| Formula | Space group | Theory | Calculated Eg^dir [eV] |
|---|---|---|---|
| Rb4Sn3Br12 | R-3, #148 | hybrid DFT (HSE06) | 0.87 |
| Th3ON3Br | Cmcm, #63 | r²SCAN+rVV10 | 2.87 |